| compound | space group | method | volume at 300 K from a machine-learned potential including vibrational effects [Å³ per atom] |
|---|---|---|---|
| Cu2SiS3 | Cc | a learned potential, at 300 K with vibrations, on a structure that the potential relaxed and DFT didn't | 17.68 |
| Y₃HfN₄ | No. 12 | a learned potential, at 300 K with vibrations, on a structure that the potential relaxed and DFT didn't | 13.65 |
| MgZr₂O₅ | No. 63 | a learned potential, at 300 K with vibrations, on a structure that the potential relaxed and DFT didn't | 13.46 |